{"formula": "InTi3N2", "sg": "#194", "xc": "r2SCAN with the coupling to phonons", "r2SCAN electronic specific heat coefficient γ, including any spin-orbit correction [mJ/(mol K²)]": 13.22}
{"formula": "TaNb2WS8", "sg": "Imm2", "xc": "r²SCAN", "lowest plasma energy ħω_p over all polarisations [eV]": 0.51, "E_p,mid/E_p,max of the three principal plasma energies": 0.89, "solar absorption efficiency of a flat surface [%]": 69, "daylight transmittance at a film thickness of 10 nm [%]": 64, "−Re(ε)/Im(ε) at a wavelength of 633 nm": 0.00, "reflectance R at λ = 633 nm [%]": 25}
{"formula": "Nb2SiC", "sg": "P63/mmc", "xc": "r²SCAN", "compression modulus [GPa]": 217}
{"formula": "InTa3O9", "sg": "P21/m", "case": "temperature: 300, mass of: In, mass: 45.0", "xc": "Boltzmann equation in r2SCAN, with In's mass set to 45", "wave-like tunneling fraction of the lattice thermal conductivity at 300 K from the Boltzmann transport equation in r2SCAN with the mass of one element altered [%]": 24.45, "4-phonon to total scattering rate ratio τ_4ph⁻¹/τ_tot⁻¹ for heat-carrying modes with one element's mass rescaled (phonon BTE, r2SCAN, 300 K) [%]": 14.2, "phonon mean free path at 50% cumulative lattice thermal conductivity at 300 K (BTE, r2SCAN, one element's mass changed) [nm]": 8.0, "κ_L along a at 300 K (BTE, r2SCAN, one element's mass modified) [W m-1 K-1]": 2.48, "phonon thermal conductivity along the b axis at T = 300 K from r²SCAN Boltzmann transport calculations with the mass of one atomic species modified [W m-1 K-1]": 4.72, "lattice thermal conductivity along the c axis at 300 K (BTE, r2SCAN, one element's mass modified) [W m-1 K-1]": 2.30}
{"formula": "InSnBi", "sg": "#109", "xc": "r2SCAN+rVV10", "E_form [eV/atom]": 0.0}
{"formula": "ordered AgIn0.5Ga0.5Se2", "sg": "#121", "xc": "r²SCAN", "largest eigenvalue of κ_lat (r2SCAN, phonon BTE, T = 300 K) [W m-1 K-1]": 1.09}
{"formula": "CdIn2GeN4", "sg": "Pmn21", "case": "temperature: 300", "xc": "derived from AMSET without the carriers' screening of phonons (r2SCAN's bands fitted to HSE06's, with spin-orbit coupling), and from the phonons' Boltzmann equation (r2SCAN)", "peak p-type ZT at 300 K with the calculated lattice thermal conductivity": 0.0094}
{"formula": "PtGeSe", "sg": "#29", "xc": "r2SCAN+rVV10", "compression modulus [GPa]": 140}